Calculated properties

Crystal, Symmetry, System, Functional, Remark, Result
BeAl2SiN4, I-42m, Li on Be's site, DD-RSH-CAM, further charges may be stable, (-1/0) acceptor level above the valence band 1.62 eV; (-1/0) acceptor level below the conduction band 4.04 eV
Si, -, P(Si)–C(Si) pair, r²SCAN, -, (0/+1) donor level above the valence band 0.27 eV; (-1/0) acceptor level above the valence band 0.62 eV
chalcopyrite AgGaS2, I-42d, S on Ga's site, HSE06, -, (+1/+2) double donor level above the valence band 0.09 eV; (+1/+2) double donor level below the conduction band 2.18 eV; (0/+1) donor level above the valence band 0.69 eV; (0/+1) donor level below the conduction band 1.59 eV; (-1/0) acceptor level above the valence band 1.02 eV; (-1/0) acceptor level below the conduction band 1.25 eV
BiSc(BO3)2, "R-3, no. 148", point defect O(i), r2SCAN with HSE06 band edges, further charges may be stable, (0/+1) donor level above the valence band 0.63 eV; (0/+1) donor level below the conduction band 4.50 eV; (-2/0) transition level above the valence band 1.33 eV; (-2/0) transition level below the conduction band 3.80 eV